RPBE predicts that Sb substituting for Si at the coincidence interface of B20 CoSi(001) with Ta-terminated WC-type TaN(0001) (1.54 nm² of interface per solute atom, surface cell ratio 8:21, relative rotation 0°, residual TaN strain -0.5% / -1.5%) (remark: the same calculation in r2SCAN missed its lab check; an idealized interface, with no sites tried inside the TaN; the interface was relaxed in a higher electronic state; the host has moments that may be an artifact; the conductor would break within itself first) has a Rice-Wang ΔW_sep per solute, solute retained on the cleaved TaN surface (< 0 embrittling) of -1.51 eV.
DFT (r2SCAN) gives copper at the Σ5 (310)[001] symmetric tilt grain boundary in bcc molybdenum (A = 0.78 nm² per solute) (remark: only its sign was checked against measurements) a Rice-Wang ΔW_sep per solute, most favorable free-surface site on either side of the fracture (< 0 embrittling) of -1.08 eV and a change in the Griffith work of interfacial separation due to the solute (most stable site on either fracture surface) of -0.22 J m-2.
DFT-PBEsol predicts that interstitial H at the (101) twin boundary in MnP-type NiSi (one solute atom per 1.01 nm²) (remark: not checked against measurements; the fracture surfaces are metastable) has a Rice-Wang ΔW_sep per solute, most favorable free-surface site on either side of the fracture (< 0 embrittling) of -0.60 eV.
DFT (r2SCAN) predicts that Pt segregant at the coincidence interface between Cu(111) and β-Si3N4(0001) (0.50 nm² of interface per solute atom, surface cell ratio 9:1, relative rotation 0°, residual Si3N4 strain -0.3% / -0.3%) (remark: this method missed its lab check; an idealized interface, with no sites tried inside the Si3N4; the conductor would break within itself first; the fracture surfaces are metastable; includes a transfer of charge that parted faces wouldn't have) has a Rice-Wang ΔW_sep per solute, solute retained on the cleaved Si3N4 surface (< 0 embrittling) of 1.22 eV and a change in work of separation per unit area, solute on the Si3N4 fracture surface of 0.39 J m-2.
DFT-PBEsol gives interstitial H at the Σ3 (112)[1-10] symmetric tilt grain boundary in CsCl-type RuAl (one solute atom per 0.87 nm²) (remark: not checked against measurements) a Rice-Wang ΔW_sep per solute, most favorable free-surface site on either side of the fracture (< 0 embrittling) of -0.60 eV.
RPBE gives Ru substituting for Ni at the Σ3 (112)[1-10] symmetric tilt grain boundary in NiAl with the CsCl structure (A = 0.80 nm² per solute) (remark: not checked against measurements) a Rice-Wang ΔW_sep per solute, most favorable free-surface site on either side of the fracture (< 0 embrittling) of 0.04 eV.
DFT (r2SCAN) predicts that O at the Ir Σ3 (112)[1-10] symmetric tilt GB (fcc) (A = 0.72 nm² per solute) (remark: only its sign was checked against measurements) has a Rice-Wang ΔW_sep per solute, most favorable free-surface site on either side of the fracture (< 0 embrittling) of -3.78 eV and a change in the Griffith work of interfacial separation due to the solute (most stable site on either fracture surface) of -0.84 J m-2.
DFT-PBEsol gives P substituting for Sc at the Σ5 (310)[001] symmetric tilt grain boundary in L12 Al3Sc (one solute atom per 1.06 nm²) (remark: not checked against measurements) a Rice-Wang ΔW_sep per solute, most favorable free-surface site on either side of the fracture (< 0 embrittling) of -0.80 eV.
RPBE gives Mg at the Σ9 (221)[1-10] symmetric tilt grain boundary in fcc Cu (one solute atom per 0.77 nm²) (remark: only its sign in r2SCAN was checked against measurements) a Rice-Wang ΔW_sep per solute, most favorable free-surface site on either side of the fracture (< 0 embrittling) of -0.16 eV.
RPBE predicts that W at the Σ13 (31-40)[0001] symmetric tilt grain boundary in hcp Ru (A = 0.83 nm² per solute) (remark: only its sign in r2SCAN was checked against measurements; the host has moments that may be an artifact) has a Rice-Wang ΔW_sep per solute, most favorable free-surface site on either side of the fracture (< 0 embrittling) of -0.06 eV.
DFT-PBEsol predicts that As substituting for Si at the coincidence interface of C54 TiSi2(001) with Ta-terminated WC-type TaN(0001) (one solute in every 1.38 nm², 7:19 surface cells coincident, 4.2° twist, TaN lattice strained by -1.2% and -1.8%, axes ordered from a (shortest) to c (longest)) (remark: the same calculation in r2SCAN missed its lab check; an idealized interface, with no sites tried inside the TaN; the conductor would break within itself first) has a Rice-Wang ΔW_sep per solute, solute retained on the cleaved TaN surface (< 0 embrittling) of -1.03 eV.
DFT (r2SCAN) predicts that titanium at the coincidence-lattice interface between the (001) faces of Cu and TiN (0.83 nm² of interface per solute atom, surface cell ratio 13:9, relative rotation 33.7°, residual TiN strain 1.5% / 1.5%) (remark: this method missed its lab check; an idealized interface, with no sites tried inside the TiN) has a Rice-Wang ΔW_sep per solute, solute retained on the cleaved Cu surface (< 0 embrittling) of 1.29 eV and a change in the Griffith work of interfacial separation due to the solute (solute on the Cu fracture surface) of 0.25 J m-2.
DFT-PBEsol predicts that Cl substituting for Ti at the coincidence interface of C54 TiSi2(001) with Ti-terminated TiN(111) (one solute in every 1.38 nm², 7:19 surface cells coincident, 4.2° twist, TiN lattice strained by -3.1% and -3.6%, axes ordered from a (shortest) to c (longest)) (remark: the same calculation in r2SCAN missed its lab check; an idealized interface, with no sites tried inside the TiN; the host has moments that may be an artifact; the interface was relaxed in a higher electronic state; the conductor would break within itself first) has a Rice-Wang ΔW_sep per solute, solute retained on the cleaved TiSi2 surface (< 0 embrittling) of -2.95 eV.
RPBE gives Ti at the coincidence interface of Ru(0001) with Si-terminated 3C-SiC(111) (one solute atom per 0.76 nm², matched at 4:3 surface cells, rotated by 30°, SiC strained by 1.4% and 1.4%) (remark: the same calculation in r2SCAN missed its lab check; an idealized interface, with no sites tried inside the SiC; a lower, rearranged form on a fracture surface isn't counted; includes a transfer of charge that parted faces wouldn't have) a Rice-Wang ΔW_sep per solute, solute retained on the cleaved SiC surface (< 0 embrittling) of 1.52 eV.
DFT-PBEsol predicts that interstitial C at the metastable form of the coincidence interface of IrAl(110) with O-terminated α-quartz SiO2(0001) (1.27 nm² of interface per solute atom, surface cell ratio 10:6, relative rotation 0°, residual SiO2 strain 1.4% / -0.6%) (remark: the same calculation in r2SCAN missed its lab check; an idealized interface, with no sites tried inside the SiO2; the partner has distorted; the clean interface may be only metastable; the conductor would break within itself first; the fracture surfaces are metastable; the bare oxygen-rich face may have a lower form) has a Rice-Wang ΔW_sep per solute, solute retained on the cleaved IrAl surface (< 0 embrittling) of 0.03 eV.
DFT-PBEsol gives Cu substituting for Ru at the metastable form of the coincidence interface of RuAl(110) with O-terminated α-quartz SiO2(0001) (1.26 nm² of interface per solute atom, surface cell ratio 10:6, relative rotation 0°, residual SiO2 strain 1.1% / -1%) (remark: the same calculation in r2SCAN missed its lab check; an idealized interface, with no sites tried inside the SiO2; the partner has distorted; the clean interface may be only metastable; the fracture surfaces are metastable; the interface was relaxed in a higher electronic state; the conductor would break within itself first; the bare oxygen-rich face may have a lower form) a Rice-Wang ΔW_sep per solute, solute retained on the cleaved RuAl surface (< 0 embrittling) of 0.29 eV.
RPBE predicts that θ-CuAl2 (101)[010] symmetric tilt grain boundary containing interstitial B (A = 0.92 nm² per solute) (remark: not checked against measurements; a lower structure of the clean boundary exists) has a solute-induced change in the work of separation per solute atom in the Rice-Wang model, solute staying where cleavage leaves it (negative = embrittling) of 0.10 eV.
RPBE predicts that interstitial fluorine at the (113)[1-10] Σ11 symmetric tilt grain boundary of fluorite CoSi2 (A = 0.94 nm² per solute) (remark: not checked against measurements; the fracture surfaces are metastable) has a solute-induced change in the work of separation per solute atom in the Rice-Wang model, solute staying where cleavage leaves it (negative = embrittling) of -1.99 eV.
RPBE predicts that O in an interstitial site at the commensurate RuAl(110)/TiN(111) interface with Ti termination on the TiN side (1.64 nm² of interface per solute atom, surface cell ratio 13:21, relative rotation 11.3°, residual TiN strain 1.7% / -1.2%) (remark: the same calculation in r2SCAN missed its lab check; an idealized interface, with no sites tried inside the TiN; the conductor would break within itself first) has a Rice-Wang ΔW_sep per solute, solute retained on the cleaved TiN surface (< 0 embrittling) of -2.47 eV.
DFT (r2SCAN) gives interstitial O at the Σ5 (210)[001] symmetric tilt grain boundary in fluorite NiSi2 (one solute atom per 1.30 nm²) (remark: not checked against measurements; the cut leaves faces that lie above the crystal's plain ones) a solute-induced change in the work of separation per solute atom in the Rice-Wang model, solute staying where cleavage leaves it (negative = embrittling) of -0.26 eV, a segregation-induced change in ideal work of fracture per unit area, solute staying at its as-cleaved site of -0.03 J m-2 and an energy to move an interstitial solute from bulk NiSi2 to the free surface, solute as found on cleavage (negative if bound) of -2.33 eV.
DFT (r2SCAN) gives Mn at the fcc Rh Σ9 (221)[1-10] symmetric tilt GB (A = 0.87 nm² per solute) (remark: only its sign was checked against measurements; the host has moments that may be an artifact) a Rice-Wang ΔW_sep per solute, most favorable free-surface site on either side of the fracture (< 0 embrittling) of -0.32 eV and a change in the Griffith work of interfacial separation due to the solute (most stable site on either fracture surface) of -0.06 J m-2.
RPBE predicts that Ta at the coincidence interface of Mo(110) with N-terminated wurtzite AlN(000-1) (one solute atom per 0.84 nm², matched at 6:5 surface cells, rotated by 19.5°, AlN strained by 1.4% and -0.6%) (remark: the same calculation in r2SCAN missed its lab check; an idealized interface, with no sites tried inside the AlN) has a Rice-Wang ΔW_sep per solute, solute retained on the cleaved Mo surface (< 0 embrittling) of 0.19 eV.
DFT-PBEsol gives H at the Ir/TiN coincidence phase boundary with (111) planes facing each other and Ti-terminated TiN (1.02 nm² of interface per solute atom, surface cell ratio 16:13, relative rotation 13.9°, residual TiN strain 0.8% / 0.8%) (remark: the same calculation in r2SCAN missed its lab check; an idealized interface, with no sites tried inside the TiN; the conductor would break within itself first) a Rice-Wang ΔW_sep per solute, solute retained on the cleaved TiN surface (< 0 embrittling) of -1.48 eV.
rev-vdW-DF2 gives S substituting for Al at the coincidence interface of NiAl(110) with two sheets of graphene (a single solute atom per 1.04 nm², 9:20 in-plane cell ratio, misoriented by 30°, graphene strained 0.8%/-1.2%) (remark: the same calculation in r2SCAN missed its lab check; an idealized interface, with no sites tried inside the graphene) a Rice-Wang ΔW_sep per solute, solute retained on the cleaved NiAl surface (< 0 embrittling) of -0.03 eV.